Calculated properties

1. Ge in place of one Si atom 5.0 Å below the Ni/Si-terminated NiSi(010) surface, axes b < a < c: r²SCAN+rVV10 on rescaled rev-vdW-DF2 geometries (remark: the same calculation in rev-vdW-DF2 missed its lab check on pure metals) substitutional formation energy E_form (Ge supplied by solid germanium, Si removed to solid silicon) 0.49 eV